Simulation summary

SiTeSe [I41/acd]; r²SCAN+rVV10; density ρ: 4.31 g/cc; decomposition energy (negative if stable): 14 meV per atom; cohesive energy (E_coh): 3.62 eV/atom
Hf3 Mn1 V8 [P-4m2]; DFT-PBEsol; formation enthalpy: 0.08 eV/atom